BLYP run on EuIr2Si2 (I4/mmm, #139) finished: Eu spin moment = 6.67 Bohr magnetons
vdW-DF-cx run on tetragonal EuVO4 (I41/amd, #141) finished: Eu spin moment = 6.00 Bohr magnetons
r2SCAN0 run on EuCd2P2 (P-3m1, #164) finished: Eu spin moment = 6.93 Bohr magnetons
RPBE run on EuB6 (Pm-3m, #221) finished: Eu spin moment = 6.69 Bohr magnetons
r²SCAN run on EuWO4 (I41/a, #88) finished: Eu spin moment = 6.66 Bohr magnetons, W spin moment = 0.06 Bohr magnetons
vdW-DF3-opt2 run on Eu3S4 (I-43d, #220) finished: Eu spin moment = 6.43 Bohr magnetons
rVV10 run on Li2EuGeS4 (I-42m, #121) finished: Eu spin moment = 6.76 Bohr magnetons
optB86b-vdW run on rock salt EuO finished: Eu spin moment = 6.55 Bohr magnetons; vs lab value: ordered moment = 6.9 μB (rock salt, for Eu)
rev-vdW-DF2 run on KEuSiS4 (P21, #4) finished: Eu spin moment = 6.38 Bohr magnetons
HSE run on rock-salt EuTe (Fm-3m) finished: Eu spin moment = 6.96 Bohr magnetons; vs lab value: ordered moment = 6.94 μB (NaCl type, for Eu, extrapolated to 0 K)
LDA run on rock salt EuSe (Fm-3m, #225) finished: Eu spin moment = 6.69 Bohr magnetons; vs lab value: ordered moment = 6.96 μB (NaCl type, for Eu, extrapolated to 0 K)
r2SCAN0 run on EuRu4Sb12 (Im-3, #204) finished: Eu spin moment = 6.99 Bohr magnetons